First-principles data

amorphous SnO2-GeO2 (molar ratio 72:28) | r2SCAN with HSE06's shift (remark: a learned potential made the glass) | index of refraction at 633 nm 1.979
amorphous In55Hf29Sn16 oxide | r2SCAN with HSE06's shift (remark: a learned potential made the glass) | index of refraction at 633 nm 2.070
amorphous In2O3-SnO2-ZnO (28.2 mol% In2O3 and 25.6 mol% ZnO, balance SnO2) | r2SCAN with HSE06's shift (remark: a learned potential made the glass) | index of refraction at 633 nm 2.122
amorphous In2O3–GeO2–ZnO–HfO2 (39.9 mol% In2O3, 36.4 mol% GeO2, 16.8 mol% ZnO, 7 mol% HfO2) | r2SCAN with HSE06's shift (remark: a learned potential made the glass) | index of refraction at 633 nm 2.011